Compound, Symmetry, System, Method, Remark, Result
gaseous HfCp⁺, -, "singlet, cation of: (cyclopentadienyl)hafnium", ωB97X-D3(BJ), a ground state's spin is unsure, Hirshfeld charge on the Hf atom 0.81 e; Hirshfeld charge on the cyclopentadienyl ligand 0.19 e
a-SiO2 (4.1 OH/nm²), -, "W(CO)6 adsorbed, 1.45 nm² supercell", rev-vdW-DF2//r2SCAN+rVV10, not checked against measurements; one patch of a glass that a learned potential made; the slab has a lower form, molecular adsorption energy (negative if bound) -0.64 eV
bcc Mo(110) / L12 Al3Zr(111) junction, -, "listed bottom to top, 12:3 surface-cell match, strain ≤ 2.9%, close-packed rows parallel", PBEsol + Landauer transport, the same calculation in r2SCAN missed its lab check on sharp joins of pure metals; an idealized interface, specific resistance 1.58 fΩ m²; mean electron reflection probability (incident from the lower Mo) 67.8 %; mean electron reflection probability (incident from the upper Al3Zr) 51.8 %; Landauer conductance per area 0.3782 ×10¹⁵ S/m²
clean Si(001) 2×1, -, "reaction Al (second layer) + Si (top layer) → Al (top layer) + Si (second layer) (direct exchange between the top two layers; the two bonded atoms swap places directly, with no adatom or vacancy to help), 2.36 nm² surface cell", RPBE//r2SCAN+rVV10, not checked against measurements, "reaction energy -0.37 eV; reaction energy (to the product, at the best site found) -0.50 eV"
PtF5 (platinum pentafluoride), P2_1/c, -, RPBE//rev-vdW-DF2, open d shells are described poorly without a U; only collinear orders in a small cell were searched, net magnetic moment per formula unit 1 μB; largest atomic moment 0.43 μB
*CNH → *CN + *H on CoSi2(111) (Si-terminated), -, -, harmonic transition-state theory on RPBE//rev-vdW-DF2, -, "log10 of the forward rate constant in s⁻¹ (200 °C) -0.5; log10 of the forward rate constant in s⁻¹ (300 °C) 1.6; log10 of the forward rate constant in s⁻¹ (400 °C) 3.1; log10 of the backward rate constant in s⁻¹ (300 °C, per site at unit coverages) 3.9"
product complex for the gas-phase abstraction reaction Nb(CH3)3Cl2 + SiH3 → Nb(CH3)3Cl + SiH3Cl, -, multiplicity: doublet, ωB97X-D3(BJ), -, Nb-Cl distance (bond that the reaction breaks) 2.65 Å; Nb-Cl Mayer bond order (bond that the reaction breaks) 0.39; Si-Cl distance (bond that the reaction forms) 2.13 Å; Si-Cl Mayer bond order (bond that the reaction forms) 0.91
F-for-O substitution in amorphous Ga-Zn oxide with 1 Ga to every 1 Zn, -, "O site, first coordination shell in the undefected structure: 2 Ga (1.83, 1.88 Å) + 1 Zn (1.99 Å)", r2SCAN, a learned potential made the glass; not checked against measurements; one site in one model; includes a lasting rearrangement of the glass, transition level below conduction band (+1/-1) -0.10 eV
clean TiN (100) facet, -, "reaction [C6H6N]* + MoO2Cl2 → Cl* + [C6H6N]MoO2Cl at a full inhibitor layer of aniline (bound by aniline → C6H6N* + ½ H2; 4.5 per nm²), 1.78 nm² supercell", r2SCAN+rVV10, "not checked against measurements; from a constrained structure, not a true saddle; the top may be a constrained point on the way into the layer", transition-state energy (relative to the separated reactants) 0.97 eV
bare GaN(10-10), -, "surface N atom (bonded to 3 Ga, and to C of the adsorbate; level with the adsorbate-free surface's top heavy atom) beside intact adsorbed acetic acid, coverage 1.01 per nm²", r2SCAN+rVV10, "at best metastable, as a reacted form is lower", shortest bond length N-Ga 1.91 Å; longest bond length N-Ga 1.98 Å; bond length N-C (to the adsorbate) 1.54 Å
gaseous ethoxytrimethylsilane (SiMe3(OEt)), -, "Si atom (bonded to O and 3 C), isolated, in vacuum", PBEsol ΔSCF on r2SCAN+rVV10 geometries, -, "core-level Si 2p3/2 binding energy (from the vacuum level, calibrated to one measured line) 106.23 eV; core-level Si 2p3/2 binding-energy shift (relative to Si bonded to 4 H in gaseous SiH4) -0.87 eV"
Si (silicon), -, "substitutional platinum impurity (Pt_Si), charge -1, spin 1/2, about C1 symmetry, nucleus: Si with 1 Pt at 2.32 Å and 3 Si at 2.34 to 2.40 Å, 2.32 Å from the atom with the most spin", r2SCAN on HSE06 geometries, not the lowest state that a search found; the ground state is unsure, net spin on the atom (in its Voronoi cell) 0.118 electrons
the aqueous cleavage of the Si-O bond of Si(OCH2CH3)3-OCH2CH3 by acid hydrolysis with H3O⁺, -, "3 further explicit waters, etchant at 1 mol/L, an alternative to the lowest path found, associative path", ωB97M-V/SMD//B3LYP-D4, "this method missed its lab check; probably too high, as the hydronium must stay beside the bond", Gibbs energy barrier at 25 °C (largest rise from the reactants or any minimum reached first) 78.6 kJ/mol
aqueous W-O scission with F⁻ as the etching species (WO2(OH)-OWO2OH cluster for WO3), -, "3 additional explicit H₂O, etchant at 1 mol L⁻¹, path starting with binding of the new group at the metal center", DLPNO-CCSD(T)/CBS//B3LYP-D4 plus ωB97M-V/SMD solvation, "this method missed its lab check; the change with temperature is unreliable; the metal has fewer neighbors than in many solids, so may react far more easily than its film; the metal may hold too few waters; ωB97M-V's barriers on metals are below measured ones; forms with a further bridge, which can be much lower, were left out", "log10 of the Eyring rate per bond in s⁻¹ (80 °C, 1 mol/L of etchant) 8.4"
TaBe3, R-3m, r2SCAN lattice parameters and atomic positions, LAK, -, ballistic conductance per area (across the (0001) plane) 0.378 ×10¹⁵ S/m²; ballistic conductance per area (across the (10-10) plane) 0.427 ×10¹⁵ S/m²; ballistic conductance per area (across the (11-20) plane) 0.420 ×10¹⁵ S/m²; ballistic conductance per area (across the (10-11) plane) 0.425 ×10¹⁵ S/m²
perovskite SrTiO3 with 1 Mg and 2 Nb both substituting for Ti per 4 formula units, -, "minimum-energy configuration among those sampled, fully optimized, P1 symmetry, a ≤ b ≤ c in pseudocubic notation", PBEsol on r2SCAN+rVV10 geometries, not checked against measurements, mean Born effective charge of O along a -2.78 e; mean Born effective charge of O along b -2.76 e; mean Born effective charge of O along c -2.77 e